Computed values

With r²SCAN, we obtain for the point defect Oᵢ in IrPt₂ (P3̄m1) a binding energy for single-O insertion of -0.66 eV, a partial atomic volume of a single added O atom of 11.9 Å^3 and a ΔM_tot of the cell on adding one O atom of 0.00 μB.

With r²SCAN, we obtain for Pr₂ZnBi₄ (P4̄m2) a cell volume per atom of 30.2 A^3/atom.

With r²SCAN, we obtain for Tb₂Zn₂Ga₃ (Cmcm) a shear modulus G of 66 GPa and an E-modulus of 157 GPa.

Calculations on the (411) surface of Sr3Pd4Sb4 (Immm) with r²SCAN yield a work function φ of 3.47 eV.

Calculations on Sc₃SnC (Pm3̄m) with PBEsol yield a theoretical density of 4.90 g cm⁻³, a decomposition energy (negative if stable) of -134 meV/atom and a total density of states (TDOS) at EF of 0.51 per eV per atom.

With HSE06, we obtain for Ag2InGaTe4 (I-4) an enthalpy of formation of -0.41 eV atom⁻¹.

With HSE06, we obtain for ordered Mg₀.₈Zn₀.₂O (C2/m) an enthalpy of formation of -2.52 eV atom⁻¹.

With the study of doping limits (r²SCAN+rVV10, against HSE06's band edges), we obtain for Tl2BeCl4 (P21/m) an n-type pinning energy below the CBM of 1.03 eV.